{"compound": "Mo₃Nb₂Ta", "space_group": "P4/mmm, No. 123", "method": "LDA+SOC", "density of states within about 0.2 eV of the Fermi level [states/eV per atom]": 0.593}
{"compound": "MoCrN", "space_group": "P4/nmm", "system": "on the lattice of NbCrN", "method": "HSE06 hybrid DFT", "calculated band gap [eV]": 0.00}